First-principles data

- amorphous SiO2 with 4.1 OH per nm², reaction O-H* + WCl5 → O-WCl4* + HCl at a full inhibitor layer of acetic acid (bound by AcOH + OH* → C2H3O2* + H2O; 3.4 per nm²), 1.45 nm² cell: r2SCAN+rVV10 (remark: one patch of a glass that a learned potential made; the slab has a lower form) transition-state H–Cl distance (reacting atoms) 1.34 Å, transition-state W–O distance (reacting atoms) 2.12 Å, transition-state O–H distance (reacting atoms) 1.65 Å, transition-state W–Cl distance (reacting atoms) 2.68 Å
- a-Al₂O₃ (7.2 OH/nm²), reaction O-H* + MoCl5 → O-MoCl4* + HCl at a full inhibitor layer of (dimethylamino)trimethylsilane (bound by SiMe3(NMe2) + H* → SiC3H9* + C2H7N; 2.7 per nm²), supercell area of 1.11 nm²: r2SCAN+rVV10 (remark: one patch of a glass that a learned potential made; the slab has a lower form) transition-state H–Cl distance (reacting atoms) 1.43 Å, transition-state Mo–O distance (reacting atoms) 1.82 Å, transition-state O–H distance (reacting atoms) 1.37 Å, transition-state Mo–Cl distance (reacting atoms) 2.66 Å